r2SCAN predicts that GeO4Ti (space group I-4m2) (-1.2% (110) biaxial strain) (remark: without LO-TO splitting) has a highest-frequency Γ mode without LO–TO splitting of 771 1/cm.

HSE06 gives NScV2 (space group Cmmm) (remark: without LO-TO splitting) a highest-frequency Γ mode without LO–TO splitting of 685 1/cm.

r2SCAN predicts that TeSeO6 (space group R-3) (-1.2% uniaxial strain along [0001]) (remark: without LO-TO splitting) has a highest-frequency Γ mode without LO–TO splitting of 803 1/cm.

SevenNet-0 (machine-learned potential) predicts that PbSe2 (space group Pa-3) (remark: without LO-TO splitting) has a highest-frequency Γ mode without LO–TO splitting of 229 1/cm.

r2SCAN predicts that AuFeNi (space group I4mm) (remark: without LO-TO splitting) has a highest-frequency Γ mode without LO–TO splitting of 243 1/cm.

r2SCAN predicts that In2Ir (space group C2/m) (+4.5% equibiaxial strain in (001), other strain components zero) (remark: without LO-TO splitting) has a highest-frequency Γ mode without LO–TO splitting of 150 1/cm.

HSE06 predicts that IrAlO4 (space group I41md) (remark: without LO-TO splitting) has a highest-frequency Γ mode without LO–TO splitting of 799 1/cm.

MACE-MPA-0 (machine-learned potential) predicts that Hf2N (space group P-3m1) (remark: without LO-TO splitting) has a highest-frequency Γ mode without LO–TO splitting of 451 1/cm.